Al(CH₃)₂Cl on EtCp-precovered (3.0 nm⁻²) Al/Ni-terminated NiAl(110), periodic surface cell of 1.64 square nanometres; rev-vdW-DF2 (remark: it may split as it lands); Al-C bond length within the adsorbate: 1.97 Å; Al-Cl bond length within the adsorbate: 2.22 Å
Al(CH₃)₂Cl on Al/Rh-terminated RhAl(110) in the presence of preadsorbed CH₃ (7.9 × 10¹⁴ cm⁻²), periodic surface cell of 1.01 square nanometres; rev-vdW-DF2; Al-C bond length within the adsorbate: 1.96 Å; Al-Cl bond length within the adsorbate: 2.16 Å
Al(CH₃)₃ adsorbed on the CO-precovered Al-terminated RuAl(100) surface (11.2 CO/nm²), periodic surface cell of 1.07 square nanometres; rev-vdW-DF2 (remark: it may split as it lands); Al-C bond length within the adsorbate: 1.97 Å